{"compound": "α-Ga2O3", "space_group": "R-3c", "system": "copper atom occupying a gallium lattice site, uncharged, 2 unpaired e⁻", "method": "HSE06", "minimum principal value of the onsite force-constant tensor Φii of the copper atom [eV/Å²]": 18.1, "on-site IFC of Cu (intermediate axis) [eV/Å²]": 20.1, "on-site IFC of Cu (stiffest axis) [eV/Å²]": 20.1}